Calculated properties

formula, case, functional, remark, result
Sc-O bond scission in Sc(OH)2(H2O)-OSi(OH)3 (Sc silicate cluster model) by aqueous HF in the presence of H3O⁺, "microsolvated by 3 additional H2O, c(preassociated etchant) = 1 mol/L, entering ligand first adds to the metal center", LC-ωPBE-D3(BJ)/SMD//B3LYP-D4, "this method missed its lab check; the change with temperature is unreliable; the metal has fewer neighbors than in many solids, so may react far more easily than its film; the metal may hold too few waters; ωB97M-V's barriers on metals are below measured ones; forms with a further bridge, which can be much lower, were left out", decadic logarithm of the Eyring–Polanyi rate per bond in s⁻¹ at 80 °C with the pre-formed etchant complex at 1 mol dm⁻³ 5.0
the aqueous cleavage of the Si-O bond of Si(CH3)(OH)2-OSiH3 (a cluster model of a low-k organosilicate) by F⁻, "6 further explicit waters, etchant at 1 mol/L, associative path", r2SCAN-D4/SMD//B3LYP-D4, this method missed its lab check; the change with temperature is unreliable, log10 of the per-bond transition state theory rate in s⁻¹ at 80 °C in 1 M etchant 3.4
hydrolysis of the Si–O bond in the SiO2 cluster model Si(OH)3-OSi(OH)2F by H2O in aqueous solution, "associative route in pure H₂O, 3 explicit waters in addition to the reactants", ωB97M-V/C-PCM//B3LYP-D4, this method missed its lab check; the change with temperature is unreliable, log10 of the Eyring rate constant per bond (s⁻¹) in pure water at 80 °C -1.5; log10 of the Eyring rate constant per bond (s⁻¹) in pure water at 160 °C -0.8
"aqueous cleavage of the Si-C bond of Si(OH)3-CH2F (a cluster model of a low-k film, as made or after a plasma) by acid hydrolysis with H3O⁺", "microsolvated by 3 extra waters, 1 mol/L etchant, associative route", DLPNO-CCSD(T)/CBS//B3LYP-D4 plus ωB97M-V/SMD solvation, "this method missed its lab check; the change with temperature is unreliable; probably too high, as the hydronium must stay beside the bond", log10 of the per-bond transition state theory rate in s⁻¹ at 80 °C in 1 M etchant -18.4; log10 of the per-bond transition state theory rate in s⁻¹ at 160 °C in 1 M etchant -14.4
aqueous cleavage of the Ti-N bond of Ti(NH2)3-NHTi(NH2)3 (a cluster model of a nitrogen-rich nitride of Ti) by HF2⁻, "3 added explicit waters, c(etchant) = 1 mol/L, via initial addition of the new group to the metal", LC-ωPBE-D3(BJ)/SMD//B3LYP-D4, "this method missed its lab check; rough, as its top isn't a saddle; the metal has fewer neighbors than in many solids, so may react far more easily than its film; the metal may hold too few waters; ωB97M-V's barriers on metals are below measured ones; forms with a further bridge, which can be much lower, were left out", log10 of the per-bond transition state theory rate in s⁻¹ at 25 °C in 1 M etchant 4.0
H3O⁺-assisted hydrolysis of Sn(OH)2F–OSn(OH)3 (a cluster mimicking SnO2) at the Sn–O bond in water, "1 M etchant, +3 explicit H2O, hydrolytic cleavage", LC-ωPBE-D3(BJ)/SMD//B3LYP-D4, "this method missed its lab check; the change with temperature is unreliable; the metal has fewer neighbors than in many solids, so may react far more easily than its film; the metal may hold too few waters; ωB97M-V's barriers on metals are below measured ones; forms with a further bridge, which can be much lower, were left out", log10 of the per-bond transition state theory rate in s⁻¹ at 80 °C in 1 M etchant 5.1; log10 of the per-bond transition state theory rate in s⁻¹ at 160 °C in 1 M etchant 6.4
scission of the Si-N bond of SiF3-N(SiH3)2 (a Si3N4 model cluster) by NH2O⁻ in aqueous solution, "microsolvated by 3 extra waters, 1 mol/L etchant, associative route", LC-ωPBE-D3(BJ)/SMD//B3LYP-D4, this method missed its lab check; the change with temperature is unreliable; ωB97M-V's Si-N barriers are far below those from measured etch rates, log10 of the per-bond transition state theory rate in s⁻¹ at 80 °C in 1 M etchant 6.0
hydrolysis of the Ge–Si bond in the SiGe cluster model Ge(SiH3)(OH)2-SiH3 by H2O in aqueous solution, "no added explicit waters, c(etchant) = 1 mol dm⁻³, adduct-free direct pathway", PBE0-D3(BJ)/SMD//B3LYP-D4, this method missed its lab check; the change with temperature is unreliable; ωB97M-V's barriers for Ge and SiGe are far above those from measured etch rates, log10 of the Eyring rate constant per bond (s⁻¹) in pure water at 80 °C -14.0; log10 of the Eyring rate constant per bond (s⁻¹) in pure water at 160 °C -9.8
the aqueous cleavage of the Si-F bond of Si(OSiH3)3-F (a cluster model of fluorinated SiO2) by OH⁻, "3 further explicit waters, etchant at 1 mol/L, associative path", ωB97M-V/C-PCM//B3LYP-D4, "this method missed its lab check; the change with temperature is unreliable; rough, as its top isn't a saddle", log10 of the per-bond transition state theory rate in s⁻¹ at 80 °C in 1 M etchant 5.2
the aqueous oxidation of the Si-H bond of SiH3-H by H2O2 with NH3, "3 further explicit waters, etchant at 1 mol/L, its parts already together, multistep oxidation", ωB97M-V/C-PCM//B3LYP-D4, this method missed its lab check; the change with temperature is unreliable, decadic logarithm of the Eyring–Polanyi rate per bond in s⁻¹ at 80 °C with the pre-formed etchant complex at 1 mol dm⁻³ -5.3
Si-H bond scission in Si(OSiH3)(SiH3)2-H by HF2⁻ with NH4⁺ in aqueous solution (model of silicon's native oxide), "associative mechanism, 3 additional explicit waters, preformed etchant complex at 1 mol/L", LC-ωPBE-D3(BJ)/SMD//B3LYP-D4, this method missed its lab check; the change with temperature is unreliable, decadic logarithm of the Eyring–Polanyi rate per bond in s⁻¹ at 80 °C with the pre-formed etchant complex at 1 mol dm⁻³ 1.3
"reaction Ge(OH)3-OH + F⁻ (Ge–O cleavage, aq)", "microsolvated by 3 extra waters, 1 mol/L etchant, associative route", r2SCAN-D4/SMD//B3LYP-D4, this method missed its lab check; the change with temperature is unreliable, log10 of the per-bond transition state theory rate in s⁻¹ at 80 °C in 1 M etchant 3.0
H3O⁺-assisted cleavage of the Si–O bond by H3PO4 in water for the Si(OSiH3)2(OH)-OSiH3 cluster model of SiO2, "associative mechanism, 3 additional explicit waters, preformed etchant complex at 1 mol/L", r2SCAN-D4/SMD//B3LYP-D4, this method missed its lab check; the change with temperature is unreliable, decadic logarithm of the Eyring–Polanyi rate per bond in s⁻¹ at 80 °C with the pre-formed etchant complex at 1 mol dm⁻³ 0.0; decadic logarithm of the Eyring–Polanyi rate per bond in s⁻¹ at 160 °C with the pre-formed etchant complex at 1 mol dm⁻³ 0.1
aqueous cleavage of the Ge-O bond of GeH2(GeH3)-OH (a cluster model of germanium) by OH⁻, "microsolvated by 3 extra waters, 1 mol/L etchant, associative route", r2SCAN-D4/SMD//B3LYP-D4, this method missed its lab check; the change with temperature is unreliable, log10 of the per-bond transition state theory rate in s⁻¹ at 80 °C in 1 M etchant 6.2
aqueous cleavage of the Al-O bond of [Al(OH)3-OSi(OH)3]⁻ (a cluster model of a silicate of Al) by H2O2 (keeping its O-O bond), "3 added explicit waters, c(etchant) = 1 mol/L, via initial addition of the new group to the metal", PBE0-D3(BJ)/SMD//B3LYP-D4, "this method missed its lab check; the change with temperature is unreliable; the metal has fewer neighbors than in many solids, so may react far more easily than its film; the metal may hold too few waters; ωB97M-V's barriers on metals are below measured ones; forms with a further bridge, which can be much lower, were left out", log10 of the per-bond transition state theory rate in s⁻¹ at 80 °C in 1 M etchant 1.8
OH⁻-mediated Si–Si scission of SiH3-SiH3 (a cluster representing silicon) in aqueous medium, "microsolvated by 4 extra waters, 1 mol/L etchant, associative route", ωB97M-V/C-PCM//B3LYP-D4, this method missed its lab check; the change with temperature is unreliable, log10 of the per-bond transition state theory rate in s⁻¹ at 80 °C in 1 M etchant 5.5